[DFT (PBEsol)] RuCo₆Ni (Pm, monoclinic): lattice parameter a = 4.315 Å, b-axis lattice constant = 2.480 Å, lattice constant c = 8.210 Å, density = 9.851 g/cm^3, mean nearest-neighbour distance = 2.444 Å, conventional unit-cell parameter β = 99.98 °
[DFT (PBE)] GaAlO3 (R-3), -1.2% uniaxial strain along [0001]: average electron effective mass = 0.31 mₑ
[DFT (PBEsol)] C₂Si₃ (Imm2, orthorhombic): average volume per atom = 12 A^3/atom
[PBEsol+U] Cu₂SeSO₈ (Amm2, orthorhombic): net magnetic moment μ = 0.2 Bohr magnetons per atom